Calculated properties

Mg substituting for Ti in CaTi2O4 (space group Cmcm) (1 in 12) was studied in r²SCAN, where its unit-cell parameter a equals 3.066 Å, its lattice parameter b equals 9.714 Å, its lattice parameter c equals 10.02 Å, its mean distance between the dopant and its 6 nearest neighbours equals 2.074 Å and its change in cell volume per atom equals -0.214 %. The (10-10) surface of Y3RhGa3Si2 (space group P-62m) (17.7 Å film) was studied in r²SCAN-L, where its electronic DOS in a window of about ±0.2 eV centered on the Fermi energy equals 0.350 states/eV per atom. Within HSE06, the neutral N vacancy (site 2 of 4) in ordered YSc0.75In0.25N2 (space group P2/m, No. 10) (vs. pure elements, 32 atoms/cell) (remark: doubtful: it includes the strain energy of another functional's geometry) is found to have an E_f of 3.8 eV. P substituting for Sb (3-fold site) in Sb2AsSe2 (space group C2/m) (1 in 12) was studied in LDA (remark: doubtful: it includes the strain energy of another functional's geometry), where its energy of substitution equals 0.5 eV. KTlCdSnTe4 (space group I222) was studied in PBEsol, where its theoretical band-gap energy equals 0.9 eV. The (110) surface of La3AgO6 (space group P2/m) (9.5 Å film) was studied in HSEsol, where its EA equals 3.9 eV. Within PBEsol, Cl2HgSb2Se2 (space group C2/m, No. 12) is found to have a formation energy of -0.4 eV per atom. Within r²SCAN, neutral H in an interstitial position in Ba2PdPt3Zn4 (space group P-4m2, No. 115) (supercell of 30 atoms) is found to have a largest host-atom relaxation distance of 0.110 Å. Within r²SCAN, S-site Cl (site 1 of 2) in ordered CdS0.6Se0.4 (space group Immm, No. 71) (1 out of 9) is found to have a unit-cell parameter a of 3.937 Å, a lattice parameter b of 5.562 Å, a lattice parameter c of 19.70 Å, a mean distance between the dopant and its 6 nearest neighbours of 2.890 Å and a change in cell volume per atom of 1.050 %. Au3Sr (space group R-3m, No. 166) was studied in HSE06 (remark: doubtful: it includes the strain energy of another functional's geometry), where its formation energy equals -0.5 eV per atom. Within r²SCAN, Co-site Rh in L12 Co3V (1 out of 24) is found to have a unit-cell parameter a of 3.491 Å, a mean distance between the dopant and its 12 nearest neighbours of 2.510 Å and a change in cell volume per atom of 1.305 %. Within r²SCAN, a film with its surfaces parallel to the (100) planes of Al3Ge2Sc2 (around 10 Å in thickness, indices relative to the ordered structure's axes) is found to have a WF of 4.0 eV. InNi2Y (space group P6_3/mmc, No. 194) was studied in MACE-MPA-0 (machine-learned potential), where its formation energy equals -0.4 eV per atom. Ag2CuSe4Sn (space group I-4, No. 82) was studied in PBEsol, where its electronic DOS in a window of about ±0.2 eV centered on the Fermi energy equals 0.560 states/eV per atom, its Voigt–Reuss–Hill shear modulus equals 13.42 GPa, its E_Hill equals 37.52 GPa, its stiffness matrix element C11 equals 72.06 GPa, its stiffness matrix element C12 equals 57.63 GPa and its stiffness matrix element C13 equals 55.52 GPa. A neutral Ge interstitial in As2Fr2Ge (space group C2/c, No. 15) (supercell of 30 atoms) was studied in HSE06, where its theoretical max. energy gap near E_F equals 0.932 eV and its theoretical highest occupied to lowest unoccupied eigenvalue gap equals 0.932 eV. Within SCAN+rVV10, Lu2O2Se (space group P63/mmc) is found to have a theoretical direct band gap of 2.294 eV. A (010)-oriented surface of CoLa2MnO6 (space group P2_1/c, No. 14) (8.1 Å thick layer) was studied in HSE06, where its ionization energy equals 6.2 eV. Within TASK, Br6Cs2Mn (space group Fm-3m, No. 225) is found to have a largest on-site spin moment of 3.624 Bohr magnetons. Within r²SCAN, a (110)-oriented surface of Co2FeNi2Pt3 (space group P4mm, No. 99) (7.6 Å thick layer) is found to have a net magnetization of 1.3 μB per atom. A (110)-oriented surface of Al3Rh7 (space group C2/m, No. 12) (7.8 Å thick layer) was studied in PBEsol, where its surface energy γ equals 2.4 J/m². L10 AuCu was studied in optB86b-vdW, where its electronic DOS in a window of about ±0.4 eV centered on the Fermi energy equals 0.275 states/eV per atom. Au-site Cd (site 1 of 3) in Au5Ni3 (space group Cmmm, No. 65) (1 out of 20) was studied in PBEsol, where its electronic DOS in a window of about ±0.4 eV centered on the Fermi energy equals 1.345 states/eV per atom, its cell spin magnetic moment equals 0.000 Bohr magnetons and its largest on-site spin moment equals 0.000 Bohr magnetons. A neutral Mg vacancy (7-fold site) in Mg8Pd2Sn3 (space group Cmmm) (26-atom cell, from the pure elements) was studied in LDA, where its E_f equals 1.3 eV. A (001)-oriented surface of FeSbTe (space group P2_1/c, No. 14) (5.9 Å thick layer) was studied in LDA, where its net magnetization equals 0.4 μB per atom.